Simulation summary

PBE0-D3(BJ)//ωB97X-D3(BJ) gives the gas-phase dissociative electron attachment e⁻ + GeH3(SMe) → GeH3 + SMe⁻ (remark: not checked against measurements) a 0 K thermochemical limit for the reaction of 1.40 eV.
PBEsol (partly with r2SCAN force constants) + T-matrix and Boltzmann transport gives Zn in an interstitial position in C in Fd-3m (uncharged) (remark: the same calculation in r2SCAN missed its lab check; rough, as it's largely extrapolated to long waves; from a small supercell, whose images affect the defect strongly) a lattice thermal conductivity at room temperature for a defect concentration of 1 × 10²¹ cm⁻³ of 129 W m-1 K-1.
ωB97M-V//ωB97X-D3(BJ) gives the gas-phase dissociation TaF5(NMe3)⁺ (in loosely held pieces) → TaF5⁺ + NMe3 (remark: not checked against measurements) an energy of dissociation at 0 K of 5.94 eV.
ωB97M-V//r2SCAN+rVV10 gives atomic O adsorbed on GaAs(100)-(2×2), ending in As-S pairs (adsorbate density 0.78 nm^-2) (remark: not checked against measurements; a bond of the surface opens) an adsorption energy E_ads (negative = exothermic) of -4.91 eV and an adsorption energy per half O2 molecule consumed, free O2 as reference of -2.24 eV.
PBEsol on r2SCAN geometries gives the recoil ejection of SiCl from the surface of (111) face of silicon with every top atom singly terminated by hydrogen and a subsequent HCl loading of 0.9 nm⁻² (center-of-mass impulse on SiCl along the outward normal, with its Si atom 2.24 Å below the highest atom and 3 Si-Si bonds to the substrate, cell area 1.15 nm², T = 0 K) (remark: the same calculation in r2SCAN missed its lab check on differences between elements' cohesive energies) a frozen-geometry removal energy E_rem of neutral SiCl of 6.13 eV.
LAK with a full core hole on r2SCAN geometries gives an O atom (neighbours Ga at 1.91 Å (which has 5 O), In at 2.16 Å (5 O), In at 2.17 Å (5 O), In at 2.22 Å (6 O)) in amorphous InGaZnO4 (melt-quench model no. 4, without defects, 1 eV smearing, energy calibration from the experimental ZnO peak position) (remark: not checked against measurements; a learned potential made the glass) an O K-edge absorption intensity at the top of peak 1 of 3 (as a cross section) of 1.12 Mb, an O K-edge XAS peak cross-section (peak 2 of 3) of 0.74 Mb and a peak absorption cross section σ_peak at the oxygen K edge (3rd peak out of 3) of 0.48 Mb.
transition-state theory on rev-vdW-DF2//r2SCAN+rVV10 predicts that tricarbonyl(cycloheptatriene)molybdenum adsorbed on a full inhibitor layer of acetic acid (bound by AcOH → C2H3O2* + ½ H2; 5.6 per nm²) on bare (100) face of TiN (lateral cell area 1.78 nm², under 10 Pa of gas) (remark: not checked against measurements; with estimated vibrations) has a base-10 logarithm of the equilibrium fractional coverage of the intact adsorbate at 250 °C, without reactions of -10.2.
RPBE ΔSCF on r2SCAN+rVV10 geometries gives an O atom (in CO; bonded to C) of the adsorbed product of the step Ni(CO)4 → Ni(CO)3* + CO* on clean Ru(0001) surface (0.99 nm⁻² coverage) (remark: its lab check passed, but had no case like this; the product may have lower forms) an O 1s BE (vs. EF, one-point calibration to experiment) of 531.67 eV.
B3LYP-D4/C-PCM predicts that the second TS of Si-N bond scission by the OH⁻ ion in aqueous solution (Si(NHSiH3)2F-NHSiH3 cluster model of silicon nitride) (3 further explicit waters, etchant at 1 mol/L, associative path; at this point: H transfer) has a silicon–nitrogen separation along the bond to the leaving group of 1.919 Å and an imaginary-mode frequency νi (magnitude) of 963 cm⁻¹.
r2SCAN+rVV10//rev-vdW-DF2 gives the sublimation InBr3(s) → InBr3(g) (layered structure, space group C2/m, 2 formula units per primitive cell) (remark: the same calculation in rev-vdW-DF2 missed its lab check on differences between like compounds; the volume may be wrong, to judge by measurements) a static-lattice sublimation energy of 154.6 kJ mol⁻¹ and a ΔH_sub(298 K) of 149.8 kJ mol⁻¹.
HSE06 predicts that vacant O site near the boundary between non-crystalline Al2O3 and non-crystalline InGa3Zn2O8 (in the amorphous InGa3Zn2O8, 2.6 Å away from interface 1) (remark: one site in one model; shallow levels aren't counted; includes a wider rearrangement of the stack; a lower structure may be missing) has an equilibrium charge state for EF = E_VBM of a-InGa3Zn2O8 of 2 e and a most stable charge state when EF lies at the CBM of a-InGa3Zn2O8 of 0.00 e.
HSE06-D3(BJ)//r2SCAN+rVV10 predicts that the etch reaction ZrF4(s) + H2(g) → ZrHF3(g) + HF(g) of bulk ZrF4 in C2/c (remark: only r2SCAN+rVV10 has a lab check's verdict) has an overall ΔE per removed atom of 4.35 eV.
PBEsol gives Ba-substituted polar orthorhombic ZrO2 with Ba on 6.25% of cation sites and 3.12% of the O sites vacant to compensate it (single-domain (111) epitaxial film at 0% in-plane biaxial strain, single Zr30Ba2O62 SQS, 1 ∥ long axis, 3 ∥ polarization defined relative to the fluorite phase) (remark: not checked against measurements) a C11 of 323 GPa, a C22 of 301 GPa, a C33 of 313 GPa, a C23 of 100 GPa, a C13 of 99 GPa and a C12 of 121 GPa.
HSE06 gives Cu in an interstitial position in baddeleyite-type HfO2 (remark: a lower state may be missing; less sure for a partly filled d or f shell; the host's gap may be too narrow; this method missed its lab check) a (3+/2+) charge transition level above the VBM of 0.54 eV, a (3+/2+) charge transition level below the CBM of 5.14 eV, a (2+/1+) charge transition level above the VBM of 2.44 eV, a (2+/1+) charge transition level below the CBM of 3.24 eV, a (1+/1-) charge transition level above the VBM of 4.85 eV and a (1+/1-) charge transition level below the CBM of 0.83 eV.
r2SCAN+rVV10//rev-vdW-DF2 predicts that scission of surface-bound SiH2OH into surface-bound SiH2 and OH on Mo(321) (remark: not checked against measurements) has a ΔEr (each adsorbed species calculated separately) of -0.71 eV.
HSE06-D3//r2SCAN+rVV10 predicts that Mo(NtBu)2(NMe2)2 adsorbed on amorphous Al2O3 with 7.2 OH per nm² (coverage 0.45 per nm², intact) (remark: not checked against measurements; one small patch, and a learned potential made the glass; the surface is metastable, as it has a lower form; at best metastable, as a reacted form is lower in r2SCAN+rVV10; a bond of the surface opens) has an adsorption energy E_ads (negative = exothermic) of -1.78 eV.